First-principles data

Crystal & Symmetry & Functional & Remark & Formation energy referenced to the Cmmm phases of ZrTi$_2$N and ZrTi$_2$C [meV/atom] \\
\hline
Ti$_6$Zr$_3$C$_2$N & C2/m, #12 & DFT (LDA) & doubtful: it includes the strain energy of another functional's geometry & -3.259 \\